First-principles data

- zinc-blende gallium(III) nitride(110) surface (space group F-43m, cubic), 6.3 Å thick film: DFT (LDA) mean distance to the nearest neighbour 1.868 Å, distance between the film's outermost nuclei 4.773 Å, shortest distance between two atoms 1.828 Å
- lutetium pyrosilicate(110) surface (space group C2/m, monoclinic), 10.6 Å thick film: DFT (PBEsol) mean distance to the nearest neighbour 1.728 Å, distance between the film's outermost nuclei 9.530 Å, shortest distance between two atoms 1.618 Å
- Co2NiAl (space group I4/mmm), (100) surface, 7.1 Å film: DFT (PBE) mean distance to the nearest neighbour 2.440 Å, distance between the film's outermost nuclei 5.425 Å, shortest distance between two atoms 2.401 Å
- Co1 Si1 Ti1(001) surface (space group Pnma, orthorhombic), 13.8 Å thick film: DFT (PBE) mean distance to the nearest neighbour 2.375 Å, distance between the film's outermost nuclei 12.48 Å, shortest distance between two atoms 2.245 Å
- Mo1 Si6 W2(001) surface (space group C222, orthorhombic), 6.6 Å thick film: DFT (PBEsol) mean distance to the nearest neighbour 2.518 Å, distance between the film's outermost nuclei 4.527 Å, shortest distance between two atoms 2.443 Å
- α-SnSe (space group Pnma), sheet, 1 layer: rev-vdW-DF2 mean distance to the nearest neighbour 2.725 Å, height between the outermost atoms 2.805 Å, lattice constant a 4.264 Å, lattice constant b 4.368 Å
- Al3 Cu1(010) surface (space group C2/m, monoclinic), 7.0 Å thick film: DFT (PBEsol) mean distance to the nearest neighbour 2.607 Å, distance between the film's outermost nuclei 5.639 Å, shortest distance between two atoms 2.488 Å
- lanthanum hexaboride(110) surface (space group Pm-3m, cubic), 11.7 Å thick film: DFT (r2SCAN) mean distance to the nearest neighbour 1.866 Å, distance between the film's outermost nuclei 10.52 Å, shortest distance between two atoms 1.662 Å
- elemental silver(10-11) surface (space group R-3m, rhombohedral), 7.4 Å thick film: DFT (r2SCAN) mean distance to the nearest neighbour 2.855 Å, distance between the film's outermost nuclei 5.825 Å, shortest distance between two atoms 2.836 Å
- In1 Sb1 Te3 (space group C2/m, monoclinic), free-standing 2D crystal, number of layers: 2: PBE+D3(BJ) mean distance to the nearest neighbour 2.966 Å, height between the outermost atoms 17.18 Å, mean spacing of the layers 9.950 Å
- O4 Si1 Sn1(100) surface (space group P-421m, tetragonal), 9.1 Å thick film: DFT (PBE) mean distance to the nearest neighbour 1.766 Å, distance between the film's outermost nuclei 8.813 Å, shortest distance between two atoms 1.640 Å
- Al4 Ni1 Zn1(100) surface (space group I422, tetragonal), 15.1 Å thick film: DFT (r2SCAN) mean distance to the nearest neighbour 2.448 Å, distance between the film's outermost nuclei 13.61 Å, shortest distance between two atoms 2.359 Å
- alpha-tungsten(111) surface, 15.6 Å thick film: DFT (PBE) mean distance to the nearest neighbour 2.658 Å, distance between the film's outermost nuclei 14.14 Å, shortest distance between two atoms 2.498 Å
- Be3ZnSTeSe2 (space group Cm), (010) surface, 15.2 Å film: DFT (PBE) mean distance to the nearest neighbour 2.219 Å, distance between the film's outermost nuclei 14.66 Å, shortest distance between two atoms 2.030 Å
- Al2NP (space group R-3m), (10-10) surface, 5.4 Å film: DFT (PBEsol) mean distance to the nearest neighbour 2.039 Å, distance between the film's outermost nuclei 5.210 Å, shortest distance between two atoms 1.797 Å
- Hf3 N5 Zr2(100) surface (space group C2/m, monoclinic), 4.7 Å thick film: DFT (PBE) mean distance to the nearest neighbour 2.075 Å, distance between the film's outermost nuclei 3.408 Å, shortest distance between two atoms 2.027 Å